{"formula": "Pd2SbO6", "sg": "P4_2/mnm", "xc": "r2SCAN meta-GGA", "bare Drude plasma energy [eV]": 2.22, "lowest bare plasma energy over all polarisations [eV]": 1.73, "energy of the lowest plasmon mode [eV]": 6.86, "αs (opaque sample) [%]": 66, "luminous transmittance of a 10 nm thick film [%]": 64, "spectral width of the hyperbolic regime [eV]": 0.00}